Relaxed structures from a DFT study of a free-standing (011) film of 8 cation layers cut from monoclinic (P21/c) HfO2; with 3 NH3 taken up on each face per 37 Å² cell

They can include metastable forms, forms that only their symmetry keeps from distorting, and reference structures, such as a clean host or a free molecule. Many lattices were held, and may come from another functional. Learned potentials proposed many of the starting structures, and made any amorphous part.

A film (18 H, 16 Hf, 6 N and 32 O atoms), relaxed in r2SCAN+rVV10:
72
Lattice="5.0868 0 0 0.8486 7.3276 0 0 0 34" pbc="T T F"
H 5.278 5.26 6.987
H 4.891 6.785 7.367
N 5.322 5.943 7.737
H 4.68 5.604 8.458
H 2.181 5.072 8.764
H 0.915 0.12 8.953
H 0.776 1.785 9.029
H 3.305 3.898 9.029
N 2.769 4.638 9.473
N 0.71 0.917 9.55
H 4.818 0.79 9.849
H 3.912 6.521 10.418
O 3.309 0 10.904
O 0.678 2.911 11.365
Hf 2.141 4.383 11.477
O 1.526 6.375 11.532
Hf 1.638 1.042 11.681
O 3.042 2.533 12.001
O 3.875 4.932 12.36
Hf 5.065 6.486 12.888
O 0.133 1.073 13.158
Hf 4.629 3.107 13.166
O 2.518 0.236 13.431
O 1.066 4.599 13.365
O 3.411 3.609 14.75
O 5.681 6.514 14.929
Hf 1.319 0.651 15.031
O 0.665 2.669 15.083
Hf 1.73 4.607 15.359
O 2.92 6.173 15.868
O 3.012 1.205 16.028
Hf 4.19 2.766 16.556
O 5.246 4.7 16.821
Hf 4.619 6.74 16.871
O 0.247 0.885 16.978
O 2.477 3.732 17.147
O 3.439 7.279 18.439
O 4.819 2.796 18.604
Hf 1.295 4.271 18.712
O 5.751 6.307 18.747
Hf 0.872 0.908 19.018
O 2.037 2.472 19.587
O 3.015 4.831 19.672
Hf 4.188 6.402 20.232
O 4.391 1.006 20.497
Hf 3.753 3.045 20.54
O 5.322 4.535 20.651
O 2.461 7.326 20.811
O 2.572 3.552 22.131
O 4.824 6.437 22.269
Hf 0.454 0.585 22.392
O 4.956 2.63 22.382
Hf 0.847 4.563 22.704
O 2.022 6.107 23.334
O 2.153 1.163 23.362
Hf 3.439 2.681 23.859
O 4.295 4.628 24.074
Hf 3.818 6.681 24.197
O 4.48 0.858 24.254
N 1.627 3.607 24.664
H 0.979 2.94 25.073
H 1.704 4.391 25.304
H 1.038 0.429 25.376
O 2.633 7.321 25.83
N 4.988 6.125 26.218
H 0.894 6.391 26.232
H 2.919 1.575 26.312
N 3.6 2.352 26.252
H 4.917 5.115 26.271
H 4.49 1.979 26.572
H 3.297 3.089 26.878
H 4.513 6.539 27.013

A film (18 H, 16 Hf, 6 N and 32 O atoms), relaxed in r2SCAN+rVV10:
72
Lattice="5.0868 0 0 0.8486 7.3276 0 0 0 34.3" pbc="T T F"
H 3.768 6.51 7.005
N 3.684 6.838 7.961
H 4.565 7.286 8.192
H 3.594 6.01 8.559
H 1.937 4.754 9.017
H 1.347 0.426 9.072
H 3.171 3.721 9.305
H 0.779 1.95 9.45
N 2.627 4.479 9.71
N 0.863 0.992 9.777
H 5.009 0.633 9.965
H 3.974 6.552 10.719
O 3.349 0.026 11.212
O 0.665 2.899 11.668
Hf 2.131 4.373 11.77
O 1.537 6.373 11.799
Hf 1.638 1.036 11.967
O 3.019 2.53 12.336
O 3.898 4.924 12.587
Hf 5.068 6.486 13.169
O 0.133 1.067 13.45
Hf 4.631 3.105 13.454
O 1.067 4.609 13.649
O 2.508 0.202 13.719
O 3.422 3.647 15.037
O 5.678 6.515 15.218
Hf 1.318 0.654 15.318
O 0.667 2.677 15.365
Hf 1.728 4.617 15.648
O 2.91 6.185 16.176
O 3.021 1.215 16.295
Hf 4.191 2.779 16.841
O 5.245 4.71 17.111
Hf 4.62 6.752 17.157
O 0.248 0.899 17.263
O 2.47 3.73 17.431
O 3.445 7.304 18.726
O 4.817 2.807 18.889
Hf 1.294 4.284 18.998
O 5.752 6.321 19.031
Hf 0.872 0.922 19.303
O 2.033 2.487 19.879
O 3.018 4.845 19.949
Hf 4.188 6.417 20.517
O 4.391 1.02 20.784
Hf 3.754 3.059 20.824
O 5.322 4.549 20.936
O 1.61 0.008 21.096
O 2.574 3.57 22.415
O 4.823 6.45 22.553
Hf 0.454 0.599 22.677
O 4.956 2.644 22.667
Hf 0.847 4.577 22.989
O 2.154 1.177 23.645
O 2.021 6.121 23.621
Hf 3.439 2.695 24.144
O 4.295 4.642 24.36
O 4.479 0.872 24.538
Hf 3.818 6.695 24.481
N 1.627 3.619 24.948
H 0.978 2.952 25.356
H 1.703 4.402 25.589
H 1.04 0.445 25.661
O 1.786 0.009 26.116
N 3.602 2.366 26.536
N 4.99 6.141 26.501
H 0.896 6.405 26.512
H 2.92 1.59 26.597
H 4.917 5.131 26.558
H 4.492 1.993 26.855
H 3.299 3.104 27.162
H 4.517 6.559 27.295
